Simulation summary

ωB97X-D3(BJ) gives the gas-phase reaction HCl + cyclo[OSiH2OSiH2OSiH2] → HOSiH2OSiH2OSiH2Cl (second reactant: a molecular model of a siloxane ring of three Si; surface modeled: silica) a H···Cl separation in the product after cleavage of this bond of 2.55 angstrom, a Mayer bond order (MBO) of the cleaved H–Cl bond in the product of 0.04, a H–O internuclear separation for the product's new bond of 0.96 angstrom, a Mayer bond index for the H-O bond formed in the product of 0.93, a Si–Cl internuclear separation for the product's new bond of 2.07 angstrom and a Mayer bond index for the Si-Cl bond formed in the product of 1.07.
B2GP-PLYP-D3(BJ)//ωB97X-D3(BJ) gives the gas-phase ion-pair formation e⁻ + SnCl2(OiPr) → SnCl2⁻ + OiPr⁺ (rearranged) + e⁻ (remark: not checked against measurements) a reaction threshold energy from thermochemistry at 0 K of 5.45 eV.
PBE0-D3(BJ)//ωB97X-D3(BJ) gives gaseous MoEtCl⁻ (sextet, rearranged, anion of: chloro(ethyl)molybdenum) a change in electronic energy from sextet to quartet of 0.51 eV.
r²SCAN+rVV10 gives the reaction B-O + H2 → B-H + H-O of one molecule with one B-O bond in BPSG (Si28B6P4O75 model, Si:B:P = 14:3:2) (at one 1.36 Å bond picked for a low product, with the attacked B bonded to 3 O, and the leaving O to 1 B and 1 Si at an angle of 149° to the bond) (remark: this method missed its lab check on reaction energies; the glass is a bond-switching model; other bonds change too) a G(products) − G(reactants) at 25 °C with each gas at 1 bar of 0.91 eV, a G(products) − G(reactants) at 400 °C with each gas at 1 bar of 1.33 eV and a G(products) − G(reactants) at 900 °C with each gas at 1 bar of 1.90 eV.
a collision-limit estimate on ωB97M-V//PBE0-D3(BJ) with Lindemann falloff gives the gas-phase reaction Al(CH3CH(CH2)CH3)2(CH3) → Al(CH3CH(CH2)CH3)(CH3CHCH2)(CH3) + CH3 (remark: not checked against measurements) a log k upper limit (base 10, k in s⁻¹) at 300 °C and 100 Pa N2 of -10.2.
PBEsol ΔSCF on HSE06 geometries gives an O atom (bonded to 3 Hf at 2.13 to 2.40 Å and 1 In at 2.19 Å; 1.6 Å into the amorphous HfO2 from the interface) in a stack of HfO2-covered, indium-terminated InAs(001) (remark: atoms' shifts narrowly missed their lab check; one small model of the interface) an EB − ⟨EB⟩ for O 1s (average taken inside the amorphous HfO2) of 0.07 eV, an initial-state contribution to the O 1s core-level shift relative to the mean line inside the amorphous HfO2 of 0.52 eV and a final-state contribution to the O 1s core-level shift relative to the mean line inside the amorphous HfO2 of -0.45 eV.
rev-vdW-DF2 gives subsurface interstitial N under the Al(111) surface (2.0 N atoms/nm², most stable site up to 2.15 Å deep) a largest atomic displacement in the host lattice of 0.25 angstrom and a lattice distortion energy of the host of 0.24 eV.
ωB97X-D3(BJ) gives gaseous Hf(NMe2)3(OiPr)⁺ (doublet, cation of: tris(dimethylamido)(isopropoxo)hafnium) a largest N–Hf–O bond angle of 118 degrees.
PBEsol predicts that a superlattice of alternating rutile TiO2 and ZrO2 layers in the (100) orientation (3 and 1 cation planes in turn, stress-free, space group P2, the ideal rutile cell's axes) (remark: not checked against measurements; undoped rutile TiO2 comes out much too soft) has an average polar shift of Ti in the a direction of 0.000 angstrom, a site-averaged Ti polar displacement δb of 0.000 angstrom and a mean Ti polar displacement ⟨uc⟩ of 0.159 angstrom.
r²SCAN+rVV10 predicts that an M-phase (P21/c) HfO2 (001) film with 2 layers of metal ions and vacuum on both sides (with 2 × (O replaced by 2 F) on each face per 26 Å² cell) (remark: not checked against measurements) has an average nearest-neighbour bond length in cation plane 1 counted inwards from the surface (mean of upper and lower faces) of 2.082 angstrom.
PBEsol gives Pd_5 on clean AlN(10-10) (lowest form found, unreacted with the surface) (remark: the same calculation in r2SCAN+rVV10 missed its lab check; a larger cell may hold a lower, longer shape) a binding energy per atom relative to isolated adatoms (positive = bound) of 0.53 eV, an energy to remove one atom from the cluster as an isolated adatom of 1.07 eV, a formation energy per atom with respect to bulk metal of 0.85 eV, a per-atom atomization energy of the supported cluster, to free atoms and the bare surface of 3.59 eV and an E_frag (3 + 2 atoms, fragments adsorbed) of 1.34 eV.
ωB97M-V//ωB97X-D3(BJ) predicts that dissociative electron attachment to gas-phase HCOF yielding H⁻ and FCO (remark: not checked against measurements) has a reaction threshold energy from thermochemistry at 0 K of 3.54 eV.
HSE06-D3(BJ)//r²SCAN+rVV10 gives the reaction SiH2(g) → SiH2* (addition to dangling bonds; the Si atom bridges the two sites) at the two atoms of one dimer (bare Si and bare Si) on Cl/Si(001)-(2×1), Cl-covered everywhere but the reaction site (2.36 nm² cell) (remark: not checked against measurements; a structure isn't fully relaxed) a reaction energy with the separated reactants as the zero of energy, to the product of -3.91 eV.
PBEsol gives substitutional Sb on the Si site (Sb_Si) in C54-TiSi2 (remark: not checked against measurements) a ΔEf at a hydrostatic volume change ΔV/V0 = -1.5% of 135 meV, a ΔEf at a hydrostatic volume change ΔV/V0 = +1.5% of -131 meV, a strain-induced change in formation energy, (001) biaxial strain of -2% of 320 meV, a strain-induced change in formation energy, (001) biaxial strain of +2% of -297 meV, a strain-induced shift in formation energy, uniaxial stress along [100], ε = -1% of 73 meV and a strain-induced shift in formation energy, uniaxial stress along [100], ε = +1% of -71 meV.
r2SCAN predicts that Ta (No. 229) (in hydrostatic tension) has a lowest vibrational frequency of a small supercell at 4% average linear strain (rigid translations removed, imaginary shown as negative) of 1.46 THz and a lowest vibrational frequency of a small supercell at 6% average linear strain (rigid translations removed, imaginary shown as negative) of 0.58 THz.
scalar-relativistic MP2 predicts that the isolated neutral Al–K diatomic system (lowest electronic state found, relative to the separate atoms) (remark: not checked against measurements) has an interaction energy at a separation of 2.6 Å of 0.275 eV and an interaction energy at a separation of 2.8 Å of -0.135 eV.
r2SCAN gives B-substituted wurtzite GaN (8.33% cation-site substitution) (stress-free, one quasi-random Ga44B4N48 cell) (remark: not checked against measurements) an electromechanical coupling factor kt² of 0.7 %.
LAK on r²SCAN geometries gives an In atom (bonded to 6 O; 3.60 Å from the defect) at interstitial H (charge -1; as H on metal; nearest metals Zn at 1.6 Å, Zn at 1.9 Å, Zn at 2.8 Å, Zn at 3.0 Å and In at 3.1 Å) in amorphous In-Ga-Zn oxide (In:Ga:Zn = 2:1:3) (remark: such values missed their lab check, which had only other elements; a learned potential made the glass; the structure isn't a minimum in HSE06; usually not the lowest form at this charge; the sign means little, as η is near 1) a ¹¹⁵In NQCC (C_Q) of 301 MHz.
ωB97M-V//ωB97X-D3(BJ) gives gaseous Sn(CF3) (name: (trifluoromethyl)tin) (remark: not checked against measurements) an IP_vert of 7.78 eV, an IP_ad of 7.69 eV, a vertical electron affinity EA_v of 1.52 eV, an adiabatic electron affinity of 1.63 eV and a first VDE of the corresponding monoanion of 1.69 eV.
HSE06 (partly with r²SCAN force constants) + T-matrix and Boltzmann transport predicts that a vacancy on the N sublattice of BN (No. 216) (charge +1, no free-carrier scattering, 1e20 defects/cm³, 300 K, relaxation-time approximation) (remark: the same calculation in r2SCAN missed its lab check on dopants that give free carriers; the defect's scattering is probably a little low; from a small supercell, whose images affect the defect strongly; a lower structure may have been missed; this charge state may not be the stable one) has a frequency below which phonons contribute 50% of κL of 6.3 THz and a phonon mean free path at 50% cumulative thermal conductivity of 630 nm.
ωB97M-V/SMD//B3LYP-D4 predicts that the first transition state in the aqueous cleavage of the Si-O bond of SiF-O at a corner of the cage Si4O6, whose other corners bear H (a cluster model of SiO2) by F⁻ (3 further explicit waters, etchant at 1 mol/L, associative path; at this point: Si-F forms) has a Wiberg index of the scissile Si–O bond to the leaving group of 0.71, an IAO-derived charge of the silicon center of 1.99 e, a q_IAO(leaving O) of -1.00 e and a Wiberg bond index of the forming Si–F bond of 0.06.
PBEsol (partly with r²SCAN force constants) + T-matrix and Boltzmann transport predicts that substitutional Ti on the Mg site (Ti_Mg) in MgO (magnesium oxide) (charge +2, no free-carrier scattering, 1e20 defects/cm³) (remark: the same calculation in r2SCAN missed its lab check on dopants that give free carriers) has a lattice thermal conductivity at 300 K with defect scattering from the mass difference only of 48.6 W m⁻¹ K⁻¹.
rev-vdW-DF2 with HSE06 band edges predicts that Cd on Ga's site in wurtzite GaN (P63mc) (with the pure elements as reservoirs) (remark: not checked against measurements) has a midgap formation energy of 3.23 eV and an equilibrium charge state for a mid-gap Fermi level of -1 e.
HISS + transition-state theory with r²SCAN prefactors predicts that hydrogen interstitial defect in a-In-Ga-O, In/Ga = 1/1 (180-atom sample no. 1) (remark: a learned potential made the glass; the activation energy is too high, to judge by measurements; the highest saddle's energy is only estimated) has a log D (base 10, D in cm²/s) for the +1 charge state at 100 °C of -23.4, a log D (base 10, D in cm²/s) for the +1 charge state at 200 °C of -18.6, a log D (base 10, D in cm²/s) for the +1 charge state at 300 °C of -15.5 and a log D (base 10, D in cm²/s) for the +1 charge state at 400 °C of -13.3.